DFT results

Q: What does r²SCAN give for a (11$\bar{2}$0)-oriented V$_{2}$CGe surface (R3m, No. 160) (7.4 Å film)?
A: The density of states within about 0.2 eV of the Fermi energy is 0.599 states/eV per atom and the spin polarization P close to the Fermi level is 23.26 %.

Q: What does HSE give for a (101)-oriented slab of AlPd$_{4}$Sc$_{5}$ (about 10 Å thick ({510} on the underlying cubic axes), with Ni for the outermost Pd)?
A: The density of states within about 0.2 eV of the Fermi energy is 0.554 states/eV per atom.

Q: What does LDA give for a (101)-oriented In$_{5}$ZnMg$_{4}$ surface (P4/mmm, No. 123) (12.6 Å film) (remark: doubtful)?
A: The density of states within about 0.2 eV of the Fermi energy is 0.394 states/eV per atom.

Task: estimate the HSE result for a (110)-oriented PtIrW$_{2}$ surface (P4/mmm, No. 123) (3.9 Å film) (remark: doubtful).
Answer: density of states within about 0.2 eV of the Fermi energy 0.404 states/eV per atom

Task: estimate the GGA-PBEsol result for the (001) surface of η-AuSn4 (Ccce) (6.5 Å film) (remark: doubtful).
Answer: density of states within about 0.2 eV of the Fermi energy 0.547 states/eV per atom

Q: What does BEEF-vdW give for a (0001)-oriented AlCu$_{2}$Ni$_{3}$ surface (P$\bar{3}$m1, No. 164) (12.3 Å film)?
A: The density of states within about 0.2 eV of the Fermi energy is 0.850 states/eV per atom.

Q: What does r²SCAN give for a (100)-oriented In$_{3}$Pd$_{2}$Mg$_{2}$ surface (C2/m, No. 12) (9.1 Å film)?
A: The density of states within about 0.2 eV of the Fermi energy is 0.367 states/eV per atom.

Q: What does BEEF-vdW give for a (010)-oriented CoTa$_{5}$ surface (Cmmm, No. 65) (19.9 Å film)?
A: The density of states within about 0.2 eV of the Fermi energy is 1.021 states/eV per atom.